DFT results

Hf2CoCu3Al2 [P3m1] (+1.6% uniaxial strain along [11-20]) was studied in MACE-MPA-0 (machine-learned potential), where its total energy per atom referenced to zero strain equals 2.167 meV/atom and its uniaxial stress (tension positive) equals 2.897 GPa.
Within PET-MAD-S 1.6 (machine-learned potential), SnSiGeO6 [P1, no. 1] ((010) in-plane biaxial strain of +0.8%) is found to have a total energy per atom referenced to zero strain of 0.349 meV/atom and a mean biaxial stress (tension positive) of 0.450 GPa.